crystal; symmetry; system; functional; remark; result
AlAuCa; P4/nmm; -; PBEsol; -; theoretical band gap 0.0 eV
Ti₄HfC₂N₃; C2/m; neutral N vacancy (V_N) (next to 2 Hf and 4 Ti), supercell of 30 atoms; optPBE-vdW; -; mean density of states in a window of roughly ±0.4 eV centred on EF 0.337 states/eV per atom
Rb3RhCl2F4; C2/m; -; HSE06; -; "crystal density 3.205 g cm⁻³; mean distance to the closest neighbouring atom 2.292 Å; a 11.55 Å; unit cell dimension b 6.568 Å; c lattice constant 7.207 Å; conventional unit cell angle β 106.5 degrees"
La₄Ba₄Sb₃As; Amm2; -; PET-OMat-S (machine-learned potential); -; "isotropic aggregate VS 1.643 km/s; Debye temperature (elastic) 162.5 K"
double perovskite OsCuSr₂O₆(100) surface; -; d_slab = 5.3 Å; LDA; doubtful; work function Φ 4.2 eV
LaCuO3; Pbcm; (100) surface, 8.0 Å film; PBEsol; -; electron affinity (EA) 4.3 eV
AuLa₂(001) surface; Pnma; d_slab = 14.1 Å; PBEsol; -; specific surface energy 0.9 J/m^2
Ni₈Co₄Fe(001) surface; C2/m; d_slab = 10.1 Å; PBEsol+SOC; -; "mean density of states in a window of roughly ±0.2 eV centred on EF 1.284 states/eV per atom; maximum spin magnetic moment on a single atom 2.573 Bohr magnetons; maximum absolute local orbital moment 0.146 Bohr magnetons"
CoTa; P6₃/mmc; -; mBEEF; doubtful: it includes the strain energy of another functional's geometry; formation energy per atom -0.2 eV per atom
Ga₃In₂AsSb₄(112̄0) surface; R3m; d_slab = 8.8 Å; HSE06; -; electron affinity (EA) 3.7 eV
Au2SnSb; R-3m; -; r2SCAN; -; average volume per atom 23 Å³/atom
CoPtZn2; Fm-3m; (110) surface, 10.4 Å film; mBEEF; doubtful: it includes the strain energy of another functional's geometry; specific surface energy 0.7 J/m^2
NiCo₈Fe; Pm; Zn incorporated on the Fe sublattice (Zn_Fe), 1 out of 4; PBEsol; -; substitution energy E_sub -0.1 eV
ZrYGe(100) surface; I4/mmm; d_slab = 8.2 Å; r2SCAN; -; work function Φ 3.3 eV
1T''-niobium ditelluride; -; Cd incorporated on the Nb sublattice (Cd_Nb) (site 2 of 2), 1 out of 9; r2SCAN+SOC; -; mean density of states in a window of roughly ±0.4 eV centred on EF 0.513 states/eV per atom
NbNi2; Cmcm; (100) surface, 7.8 Å film; HSE06; -; mean density of states in a window of roughly ±0.2 eV centred on EF 0.728 states/eV per atom